Calculated properties

RuO4 adsorbed on α-cristobalite SiO2(101) with 4.9 F per nm², coverage 0.61 per nm², intact by r²SCAN+rVV10 (remark: not checked against measurements) => adsorption energy (negative if bound) -0.38 eV
wurtzite gallium nitride [No. 186], cadmium at the gallium position neighboring manganese at the gallium position, q = 0, S = 3/2, approximate Cs symmetry by DD-PBE0 on HSE06 geometries => integrated spin density summed over all Cd sites 0.00 electrons, integrated spin density summed over all Ga sites 0.10 electrons, integrated spin density summed over all Mn sites 2.97 electrons, integrated spin density summed over all N sites -0.08 electrons
titanium carbide [No. 225], chromium at the titanium position by PBEsol on r²SCAN geometries => local magnetic moment on Cr 0 Bohr magnetons
corundum (alumina), lanthanum at the aluminum position neighboring zirconium at the aluminum position, charge -1, spin 1, about C1 symmetry, nucleus: La with 8 O at 2.16 to 3.06 Å, part of the defect, 2.79 Å from the atom with the most spin by r²SCAN on HSE06 geometries (remark: hardly checked against measurements for such a metal; the orbital term is left out, and may be large; the isotropic part lacks core polarization) => ¹³⁹La isotropic hyperfine coupling constant 88.5 MHz, anisotropic ¹³⁹La hyperfine coupling constant b (A∥ = a + 2b) 12.3 MHz
amorphous In-Zn-O with In:Zn = 2:1, O atom (neighbours In at 2.07 Å (which has 6 O), In at 2.17 Å (6 O), In at 2.18 Å (5 O), In at 2.30 Å (5 O); 3.93 Å from the defect) at an O vacancy holding one H (charge -1; as H on metal; the missing O was bonded to 4 In; nearest metals In at 2.0 Å, In at 2.2 Å, In at 2.3 Å, In at 2.6 Å and Zn at 3.5 Å) by LAK on r²SCAN geometries (remark: such values missed their lab check; a learned potential made the glass; it may ionize in a larger cell; metals trap two of the electrons, and in HSE06 such forms are almost never as stable as charge +1) => oxygen-17 quadrupolar coupling C_Q -2.06 MHz, asymmetry parameter η of the electric field gradient tensor 0.60
In2O3 in the amorphous phase, In atom (bonded to 5 O; 3.90 Å from the defect) at interstitial H (charge +1; as a hydroxyl; nearest metals In at 2.4 Å, In at 2.4 Å, In at 2.5 Å, In at 2.7 Å and In at 3.5 Å) by HSE06 on r²SCAN geometries (remark: such values missed their lab check, which had only other elements; a learned potential made the glass; the structure isn't a minimum in HSE06) => indium-115 quadrupolar coupling C_Q 203 MHz
1T-hafnium disulfide [No. 164], iron interstitial defect by HSE06 (remark: a lower state may be missing; this method missed its lab check on levels) => FWHM at room temperature of the luminescence from hole capture by a centre of charge +1 0.32 eV
amorphous Ga-Zn-O with Ga:Zn = 5:1, O atom (bonded to 2 Ga and 1 Zn at 1.83 to 2.02 Å), defect-free, melt-quenched sample 7 by r2SCAN (remark: such values missed their lab check; a learned potential made the glass) => oxygen-17 quadrupolar coupling C_Q 5.30 MHz, asymmetry parameter η of the electric field gradient tensor 0.57
V_O defect in the interface region of GeO2 on Ge(001), 2.1 Å into the amorphous GeO2 from interface 1, total charge 0, reaction: Ge-Ge + HF → Ge-F + H-Ge by HSE06 (remark: one path at one site in one model; the reactants have a lower arrangement; not checked against measurements) => forward barrier height 2.17 eV, energy difference between final and initial states, E_f − Ei 0.57 eV
Cl substituting for Si at the metastable form of the coincidence interface of Si-terminated NiSi2(111) with N-terminated TiN(111), solute replacing the most open Si atom, one per 0.88 nm², 7:12 surface-cell coincidence, 10.9° rotation, strain on TiN -2.8% and -2.8% by r2SCAN (remark: not checked against measurements; an idealized interface, with no sites tried inside the TiN; the clean interface may be only metastable; the solute relaxes over 1 Å off that site) => E_seg relative to a substitutional site in bulk NiSi2 (negative if bound) -1.64 eV
layer of SiO2 on top of Si3N4, N atom (bonded to 2 Si at 1.62 to 1.65 Å with an angle of 132°; 3.8 Å from the defect's centre; 2.6 Å into the amorphous Si3N4 from the interface) at a Si dangling bond (backed by two N and one O) with As in place of the Si (charge -2; at the interface) in a stack by r²SCAN ΔSCF on HSE06 geometries (remark: atoms' shifts narrowly missed their lab check; one small model of the interface) => ΔEB(N 1s) referenced to the average line position inside the a-Si3N4 layer without the defect -2.81 eV
6-fold site of α-AlF3(01-12), ligand transfer F* + Ga(CH3)3 → CH3* + GaF(CH3)2, which hands CH3 to a top Al atom (originally bonded to 6 F), cell area 1.92 nm² by r²SCAN+rVV10 => d_C-Al (new bond, product) 1.95 Å
a-In–Ga–Zn–O with cation ratio In:Ga:Zn = 5:1:3, O atom (bonded to 2 In and 1 Zn; 3.83 Å from the defect) at an O vacancy holding one H (charge +1; as H on metal; the missing O was bonded to 1 In, 1 Ga and 1 Zn; nearest metals Ga at 1.7 Å, Zn at 1.8 Å, In at 2.3 Å, Zn at 3.4 Å and In at 3.5 Å) by r2SCAN (remark: not checked against measurements; a learned potential made the glass; without the cell's charged background, about 0.2 eV higher per unit of positive charge; with the core hole its sign may differ) => initial-state oxygen 1s core-electron binding energy minus its mean value in the film without defects -0.09 eV, change in the atom's initial-state O 1s binding energy on introducing the defect -0.01 eV
ordered Hf0.5Zr0.5O2 [No. 2], platinum at the hafnium position, ordered alloy by HSE06 => closest platinum–oxygen distance, charge state +2 1.92 Å, off-center distance of the Pt dopant, charge state +2 0.07 Å, closest platinum–oxygen distance, charge state +1 1.90 Å, off-center distance of the Pt dopant, charge state +1 0.31 Å, closest platinum–oxygen distance, charge state 0 1.95 Å, off-center distance of the Pt dopant, charge state 0 0.30 Å
dimerized Ge(100) (2×1) with a monolayer of H, one on each dimer atom, surface Ge atom (bonded to 3 Ge, and to Ta of the adsorbate; 0.3 Å above the adsorbate-free surface's top heavy atom) beside the adsorbed product of the step Ge-H* + Ta(NMe2)5 → Ge-Ta(NMe2)4* + HNMe2, surface coverage 0.78 nm⁻² by r²SCAN on r²SCAN+rVV10 geometries (remark: the product may have lower forms) => Q_Bader of Ge (ground state) -0.18 e, Bader charge on core-ionised Ge, counting the hole's positive charge -0.43 e
a single Fe adatom at a B step (with a triangular microfacet) of Hf(0001) by transition-state theory on PBEsol (remark: the same calculation in r2SCAN+rVV10 missed its lab check on barriers; the adatom is metastable, as it's lower once it enters or rearranges the surface; a lower route may have been missed; functionals disagree on its spin) => adatom jump rate per path on the terrace at 25 °C 4.5e+08 s⁻¹, adatom jump rate per path on the terrace at 100 °C 3.1e+09 s⁻¹, adatom jump rate per path on the terrace at 250 °C 2.8e+10 s⁻¹, adatom jump rate per path on the terrace at 400 °C 9.7e+10 s⁻¹
Ni2Al3 [No. 164], antisite mixing between the sublattices, long-range order parameter S = 0.50, with 1 fully ordered and 0 fully disordered, static lattice, directionally averaged by r²SCAN + Kubo-Greenwood on PBEsol geometries (remark: not checked against measurements; the lattice partly rebuilt itself on relaxing; not fully relaxed) => electrical resistivity in the T → 0 limit 88.1 μΩ·cm
SiMe2(NMe2)2 adsorbed on aminated monoclinic HfO2(001), with 3.8 bridging NH2 and 3.8 bridging OH per nm², molecular adsorption, coverage 0.95 nm⁻² by rev-vdW-DF2//r²SCAN+rVV10 (remark: not checked against measurements; the surface is metastable, as it has a lower form) => adsorption energy (negative if bound) -0.65 eV
gaseous CHFClBr, name: bromochlorofluoromethane by G0W0@ωB97X-D3(BJ)//ωB97X-D3(BJ) => electron binding energy of occupied level 7, numbered downward from the highest with degenerate levels taken together 17.7 eV, electron binding energy of occupied level 8, numbered downward from the highest with degenerate levels taken together 19.1 eV
Pca2₁ HfO2 with 6.25% Lu on cation sites, compensated by vacancies on 1.56% of O sites, (001) layer strained biaxially by -2%, random alloy modelled by a single Hf30Lu2O63 SQS, no domain walls, long axis as 1 and polarization direction as 3, fluorite taken as the nonpolar reference by PBEsol (remark: not checked against measurements) => elastic tensor component C44 88 GPa, elastic tensor component C55 93 GPa, elastic tensor component C66 135 GPa
aqueous half-reaction [VOF5]²⁻ + H⁺ + e⁻ ⇌ [VF5(OH)]²⁻ by ωB97M-V/C-PCM//B3LYP-D4 with no outer waters (remark: the same calculation in ωB97M-V/SMD missed its lab check) => standard electrode potential relative to the standard hydrogen electrode (SHE) 1.05 V
beta-Ga2O3 [C2/m], N on O's site next to a vacancy of Ga, on the Ga site with 4 O neighbours at a mean 1.84 Å and the O site with 3 Ga neighbours at a mean 1.87 Å, net spin 0 μB at charge -2 and 1 μB at charge -3 by r2SCAN (remark: one charge is never the lowest (negative U); a lower electronic state was found; the pair isn't bound at some charges; the host also self-traps holes; such energies were too low in their lab check) => vertical emission energy for radiative capture of a hole by the defect in charge state -3 0.41 eV
Mg/Mo co-substituted Pca2₁ ZrO2 (Mg on 6.25% of cation sites, Mo on 6.25% of cation sites), zero stress, one Zr28Mg2Mo2O64 SQS supercell, coherent switching, oxygen moving across the cation planes, Pbcm pathway by r2SCAN (remark: the same calculation in r2SCAN+rVV10 missed its lab check; real films switch at far lower fields) => forward intrinsic coercive field (maximum-slope estimate from the switching path) 13.6 MV/cm, homogeneous-switching coercive field from the path's steepest slope, backward 12.5 MV/cm
bare Ru(0001), one impact of a neutral 50 eV Ar atom, incident along the normal, on a line that passes 1.49 Å from Ru at the top and 1.54 Å from Ru at the top, slab at 0 K, depths below the host's highest atom, negative above it by r²SCAN molecular dynamics (remark: one trajectory, not a mean) => kinetic energy (KE) of the bombarding particle after 29 fs 16.20 eV, kinetic energy (KE) of the bombarding particle after 86 fs 0.64 eV, kinetic energy (KE) of the bombarding particle after 155.6 fs 2.58 eV, kinetic energy (KE) of the bombarding particle after 220.6 fs 4.50 eV, kinetic energy (KE) of the bombarding particle after 261.3 fs 4.83 eV